Simulation summary

ZrPdGa (P-6m2) (on the lattice of NbPdGa) was studied in GGA-PBEsol (remark: doubtful), where its N(E) within ~0.2 eV of EF equals 0.471 states/eV per atom.